HSE06 predicts that AgZn2GaS4 [I-42m] (remark: with a line 91% as strong at 271 cm⁻¹) has a strongest Raman line between 150 and 450 cm⁻¹ in HSE06 of 348 cm⁻¹. HSE06 gives Zn2GaO2N [P63mc] (window: 150 450) a strongest Raman line between 150 and 450 cm⁻¹ in HSE06 of 250 cm⁻¹, a scattering efficiency of the strongest Raman line between 150 and 450 cm⁻¹ in HSE06 of 13.7 10⁻⁹ per cm and steradian, a scattering efficiency of all the Raman lines between 150 and 450 cm⁻¹, longitudinal ones aside, in HSE06 of 20.1 10⁻⁹ per cm and steradian, a share of the strongest Raman line between 150 and 450 cm⁻¹ in the spectrum's area, in HSE06 of 12 % and a highest vibration at Γ, without the longitudinal shift, in HSE06 of 638 cm⁻¹. HSE06 gives Tl4SiS4 [#14] (window: 150 450) a strongest Raman line between 150 and 450 cm⁻¹ in HSE06 of 173 cm⁻¹, a scattering efficiency of the strongest Raman line between 150 and 450 cm⁻¹ in HSE06 of 549.8 10⁻⁹ per cm and steradian, a scattering efficiency of all the Raman lines between 150 and 450 cm⁻¹, longitudinal ones aside, in HSE06 of 1420.8 10⁻⁹ per cm and steradian, a share of the strongest Raman line between 150 and 450 cm⁻¹ in the spectrum's area, in HSE06 of 12 % and a highest vibration at Γ, without the longitudinal shift, in HSE06 of 521 cm⁻¹.